Computed values

crystal & case & theory & remark & result \\
\hline
(101) surface of α-cristobalite SiO2 with a single-silanol density of 4.9 nm⁻² & O atom (bonded to C and Zr; one of 4 alike) of intact adsorbed Zr(OiPr)4, surface concentration Γ = 0.61 nm⁻² & PBEsol ΔSCF on r2SCAN+rVV10 geometries & not checked against measurements; at best metastable, as a reacted form is lower & core-level O 1s binding-energy shift (relative to O bonded to C and Zr in gaseous Zr(OiPr)4) -0.16 eV \\
HfO2 on SiO2/Si(001) & added O atom (bonded to 2 Si at 1.61 Å with an angle of 166°; 6.5 Å into the Si from the Si/SiO2 interface at the channel's upper face) at interstitial O (charge 0; 6.5 Å into the Si from the Si/SiO2 interface at the channel's upper face) in a stack & PBEsol ΔSCF on HSE06 geometries & atoms' shifts narrowly missed their lab check; one small model of the interface; includes this model's interface dipole & O 1s core-level shift (CLS) referenced to the mean binding energy within the a-SiO2 on the channel's upper side in the absence of the defect -1.50 eV; initial-state part of the O 1s shift relative to the mean line inside the amorphous SiO2 on the channel's upper face without the defect -0.29 eV; final-state contribution to the O 1s core-level shift, referenced to the mean line in the defect-free amorphous SiO2 on the channel's upper face -1.21 eV \\
HfO2-on-silicon system with (001) substrate orientation & O atom (bonded to 3 Hf at 2.05 to 2.28 Å; 4.0 Å from the defect's centre; 2.8 Å into the amorphous HfO2 from the interface) at an O vacancy with added 2 H (charge 0; at the interface) in a stack & r2SCAN ΔSCF on HSE06 geometries & atoms' shifts narrowly missed their lab check; one small model of the interface & O 1s BE shift vs. the same atom without the defect -0.01 eV \\
amorphous gallium zinc oxide with an atomic Ga:Zn ratio of 2:1 & O atom (of a hydroxyl; neighbours Zn at 1.93 Å (which has 4 O), Ga at 1.94 Å (6 O); H at 0.973 Å; 0.97 Å from the defect) at interstitial H (charge -1; as a hydroxyl; nearest metals Zn at 2.3 Å, Ga at 2.4 Å, Zn at 2.9 Å, Ga at 2.9 Å and Ga at 3.1 Å) & r2SCAN ΔSCF & a learned potential made the glass; metals trap two of the electrons; includes a lasting rearrangement of the glass; without the cell's charged background, about 0.2 eV higher per unit of positive charge & O 1s core-level binding energy shift relative to the O average in the defect-free film 0.68 eV \\
a-Al2O3-coated a-InGaZn4O7 & O atom (bonded to 1 H at 0.96 Å and 3 In at 2.20 to 2.40 Å; bonded to the added H; 2.5 Å into the amorphous InGaZn4O7 from the interface) at interstitial H (charge +1; 2.1 Å into the amorphous InGaZn4O7 from the interface) in a stack & r2SCAN ΔSCF on HSE06 geometries & atoms' shifts narrowly missed their lab check; one small model of the interface & ΔBE(O 1s) vs. the interior mean of defect-free amorphous InGaZn4O7 2.21 eV \\
amorphous HfO2/monolayer WS2 stack & O atom (bonded to 3 Hf at 1.99 to 2.12 Å; 3.9 Å from the defect's centre; 3.3 Å into the amorphous HfO2 from the interface) at an O vacancy (charge +2; 2.1 Å into the amorphous HfO2 from the interface) in a stack & HSE06 ΔSCF on HSE06+D3(BJ) geometries & atoms' shifts narrowly missed their lab check; one small model of the interface; includes a wider rearrangement of the stack & ΔBE(O 1s) vs. the interior mean of defect-free amorphous HfO2 0.85 eV \\
Al2O3 on Si(001) & O atom (bonded to 3 Al at 1.76 to 1.84 Å; 4.5 Å from the defect's centre; 2.4 Å into the amorphous Al2O3 from the interface) at an O vacancy (charge +2; 4.3 Å into the amorphous Al2O3 from the interface) in a stack & HSE06 ΔSCF & atoms' shifts narrowly missed their lab check; one small model of the interface; includes a wider rearrangement of the stack; an unsure alignment & O 1s BE shift vs. the same atom without the defect 1.01 eV \\
clean Si-Co-Si trilayer-terminated CoSi2(111) & O atom (in C4CoO4; bonded to C; O-C 1.18 Å) of reacted Co2(CO)8 (split into 2 × C4CoO4 (on Co and Si)), surface concentration Γ = 0.91 nm⁻² & r2SCAN ΔSCF on r2SCAN+rVV10 geometries & not checked against measurements; other products may be lower & ΔEB(O 1s) + Φ(adsorbate-free surface), relative to the average over 6 O bonded to C in gaseous Co2(CO)8 -3.76 eV; initial-state part of the O 1s shift (relative to O bonded to C in gaseous Co2(CO)8, a mean over 6 such atoms, after adding the adsorbate-free surface's work function) -1.13 eV; final-state (screening) part of the O 1s shift (relative to O bonded to C in gaseous Co2(CO)8, a mean over 6 such atoms, after adding the adsorbate-free surface's work function) -2.63 eV \\
amorphous ZrO2 on amorphous Al2O3 & O atom (bonded to 4 Zr at 2.13 to 2.27 Å; 2.3 Å from the defect's centre; 4.2 Å into the amorphous ZrO2 from the interface) at an O vacancy (charge 0; 5.5 Å into the amorphous ZrO2 from the interface) in a stack & PBEsol ΔSCF on HSE06 geometries & atoms' shifts narrowly missed their lab check; one small model of the interface & O 1s BE shift vs. the same atom without the defect -0.01 eV; ΔEB^initial(O 1s) vs. the same atom without the defect 0.12 eV; final-state term of ΔEB(O 1s) relative to the same atom in the defect-free model -0.13 eV \\
amorphous indium zinc oxide with an atomic In:Zn ratio of 1:2 & O atom (of those within 4 Å) whose 1s level changes most at interstitial H (charge -1) & LAK ΔSCF on r2SCAN geometries & not checked against measurements; a learned potential made the glass; without the cell's charged background, about 0.2 eV higher per unit of positive charge; some sites may ionize in a larger cell; some sites aren't minima in HSE06; some sites include a lasting rearrangement of the glass; most sites probably have a lower form & O 1s BE shift vs. the defect-free film's O mean (average of 28 sites) -0.30 eV; O 1s core-level binding energy shift relative to the O average in the defect-free film (minimum over 28 sites) -1.08 eV; O 1s core-level binding energy shift relative to the O average in the defect-free film (maximum over 28 sites) 0.48 eV; O 1s XPS binding energy shift from the oxygen average of the defect-free film, mean of the 10 sites coordinated to 2 In and 2 Zn -0.26 eV; mean shift in O 1s core-electron binding energy (ΔCEBE) across the 3 sites whose first coordination shell is 3 In, measured from the O average in the defect-free film -0.84 eV; O 1s XPS binding energy shift from the oxygen average of the defect-free film, mean of the 8 sites coordinated to 1 In and 3 Zn -0.18 eV \\
amorphous In2O3 & O atom (neighbours In at 2.11 Å (which has 6 O), In at 2.13 Å (6 O), In at 2.20 Å (5 O), In at 2.35 Å (6 O); 2.3 Å from the defect) at an O vacancy (charge +2; the missing O was bonded to 4 In; nearest metals In at 2.1 Å, In at 2.3 Å, In at 2.6 Å, In at 2.7 Å and In at 3.3 Å) & LAK ΔSCF on r2SCAN geometries & not checked against measurements; a learned potential made the glass; without the cell's charged background, about 0.2 eV higher per unit of positive charge & O 1s core-level binding energy shift relative to the O average in the defect-free film 0.35 eV \\
amorphous In-Ga-Zn oxide (In:Ga:Zn = 2:1:2) & O atom (neighbours Ga at 1.87 Å (which has 4 O), In at 2.08 Å (5 O), In at 2.19 Å (6 O); 3.76 Å from the defect) at an O vacancy (charge 0; the missing O was bonded to 2 In, 1 Ga and 1 Zn; nearest metals Zn at 1.5 Å, Ga at 1.6 Å, In at 2.7 Å, In at 2.7 Å and Zn at 3.2 Å) & LAK ΔSCF on r2SCAN geometries & not checked against measurements; a learned potential made the glass & O 1s core-level binding energy shift relative to the O average in the defect-free film 0.03 eV \\